Calculated properties

DFT-r2SCAN gives Pt3W [P63/mmc] an energy of formation of -0.22 eV/atom.

DFT-r2SCAN predicts that AgCuGe4P6 [Cm] has a density of 4.478 g/cm³, a mean distance to the nearest neighbour of 2.303 Å, a lattice constant a of 6.688 Å, a lattice constant b of 11.46 Å, a lattice constant c of 6.684 Å and a β of the conventional cell of 110.3 °.

DFT-HSE06 predicts that BiSbSeTe2 [R-3m] has a mean electron mass of 0.10 m_e.

DFT-PBEsol gives InScO [R-3m] (remark: without LO-TO splitting) a top optical phonon of 496 cm-1.

DFT-HSE06 gives half-Heusler SnPdHf (at 1 GPa) a calculated band gap of 0.60 eV.

DFT-HSE06 predicts that VTi3 [Cmcm] has a density of states within about 0.2 eV of the Fermi level of 0.695 states/eV per atom.

DFT-HSE06 predicts that Ag2MgHgF6 [R-3] has a calculated band gap of 3.00 eV.

r²SCAN+D3(BJ) predicts that PtSnS4 [P-3m1] (+3% uniaxial strain along [1-100]) has a lattice constant a of 3.673 Å, a lattice constant c of 10.97 Å, a density of 5.832 g/cm³, a mean distance to the nearest neighbour of 2.476 Å, a shortest distance from Pt to its first shell of neighbours of 2.401 Å and a longest distance from Pt to its first shell of neighbours of 2.425 Å.

DFT-r2SCAN gives Au2AgNa3F6 [C2/m] a static permittivity of 5.7.

WC predicts that ZrLi2RbKTe4 [P2] has a mean electron mass of 0.97 m_e.

DFT-HSE06 gives ordered MgS0.6Se0.4 [Cm] (-2.4% biaxial strain in the (001) plane) a calculated smallest direct gap of 3.871 eV.

PBEsol+SOC predicts that ScPt2Sn [P4/mmm] has a density of states within about 0.2 eV of the Fermi level of 0.513 states/eV per atom and a mean Fermi velocity of 5.103 10⁵ m/s.